Simulation summary

According to r2SCAN+rVV10, Ag2 Au1 Rb1 S2 (C2/m) has an atomic volume of 26 Å3/atom.